r2SCAN with HSE06 band edges run on YH₂ on top of AlN (0001̄) (remark: this method failed its lab check) finished: electron barrier = 2.32 eV, hole barrier = 3.29 eV
r2SCAN+rVV10 run on Pd (100)/Y₃Al₅O₁₂ (100) interface finished: shortest distance across = 2.03 Å, interface dipole = 0.83 eV
r2SCAN+rVV10 run on Y₃Ge₅ (010)/TmOI (001) interface (remark: this method failed a lab check: work of separation) finished: work of separation = 0.28 J/m²
r2SCAN+rVV10 with HSE06 band edges run on ZnF₂ (110)/CaF₂ (110) finished: valence offset (film less substrate) = 0.50 eV, conduction offset (film less substrate) = -2.84 eV